{"formula": "(110) surface of molybdenum with a 2×1 superstructure of oxygen in threefold hollows at half-monolayer coverage", "case": "surface Mo atom (bonded to O and 10 Mo, and to O of the adsorbate; 1.1 Å below the adsorbate-free surface's top heavy atom) beside reacted acetylacetone (enol) (split into C5H7O2 (on Mo) and H (on Mo)), coverage 0.89 per nm²", "xc": "r2SCAN+rVV10", "remark": "other products may be lower", "length of the Mo–O bond [Å]": 2.07, "min. Mo-Mo bond distance [Å]": 2.60, "upper end of the Mo–Mo bond-length range [Å]": 3.22, "distance from surface Mo to the bonded O atom of the adsorbate [Å]": 2.24}
{"formula": "hydroxylated α-cristobalite SiO₂(101) (single silanols, 4.9 OH/nm²)", "case": "Mo atom (in CH3Cl3MoO; bonded to O and 3 Cl, and to 2 O of the surface) of the adsorbed product of the step O-MoCl4* + MeOH → O-MoCl3(OMe)* + HCl (earlier: MoCl5 binds at O-H and loses Cl as HCl), coverage 0.61 per nm²", "xc": "r2SCAN+rVV10", "remark": "the product may have lower forms", "length of the Mo–O bond [Å]": 1.81, "minimum Mo–Cl bond length [Å]": 2.26, "maximum Mo–Cl bond length [Å]": 2.43, "shortest Mo–O bond length to the surface [Å]": 1.87, "distance from Mo to the farthest surface O atom bonded to it [Å]": 2.35, "z coordinate relative to the highest non-hydrogen atom of the slab without adsorbate [Å]": 1.3}